DFT results

At the HSE06 level, rhombohedral BiAg₆SbSe₆ (R3, No. 146) (remark: doubtful: it includes the strain energy of another functional's geometry) shows a mixing energy relative to Ag₃SbSe₃ and Ag₃BiSe₃ in the R3c structure of -0.245 meV per atom.